Computed values

- Ca2La4Co3Ni [Cm]: r2SCAN DOS within ~0.4 eV of E_F 1.031 states/eV per atom, largest normal-mode wavenumber at the simulation cell's Brillouin-zone center 178.2 cm⁻¹, energy of mixing ΔE_mix (reference states: CaLa2Ni2 and CaLa2Co2, both in space group Cmmm) 9.899 meV/atom
- monoclinic In2Ge2O7: r2SCAN mean bond length at the In site for 6-fold coordination 2.178 Å
- RbIF2 [P63/mmc, #194]: LDA calculated energy band gap 1.74 eV
- W3VSi2C6 [P3m1, #156], at a pressure of 5 GPa: PBEsol average volume per atom 11.4 A^3/atom
- LuBiO4 [C2/c]: PBEsol average volume per atom 12.6 A^3/atom
- Na3Cd2Cl7 [I4/mmm, #139]: LC-ωPBE calculated smallest direct gap 9.601 eV
- NiAg5 [Cmmm, #65]: HSE06 (remark: without LO-TO splitting) highest phonon wavenumber at q = 0 (without LO–TO splitting) 174 cm⁻¹
- Rh2In3 [P-3m1]: r2SCAN c-axis resistivity scaling figure of merit (ρ_0λ) 12.37 10⁻¹⁶ Ω m²
- CsAuZnSe2 [Cmme]: LDA (remark: doubtful: it includes the strain energy of another functional's geometry) enthalpy of formation -0.69 eV atom⁻¹
- ZrTi3Sb2P2 [P3m1, #156]: MS-B86bl average volume per atom 18.7 A^3/atom
- Sc2NiSb [Amm2, #38]: r2SCAN+rVV10 DOS within ~0.2 eV of E_F 0.508 states/eV per atom, mean Fermi speed 3.261 10⁵ m/s
- PtAg3 [Pm-3m], +1% biaxial strain in the (111) plane: PBEsol DOS within ~0.2 eV of E_F 0.328 states/eV per atom, mean Fermi speed 8.560 10⁵ m/s, energy relative to the unstrained structure 2.112 meV/atom, mean in-plane stress σ_∥ (positive = tensile) 2.196 GPa